Simulation summary

PBEsol+D3(BJ) run on MgCu6Zn in P4/mmm, -0.8% biaxial strain in the (110) plane finished: calculated E_g = 0.0 eV
DFT-PBEsol run on Pt2Ni2GeSi3 in Pm, -0.8% biaxial strain in the (010) plane finished: distance from nickel to the furthest atom in its first coordination sphere = 2.883 angstrom, ε_zz (z normal to the (010) plane) = 0.965 %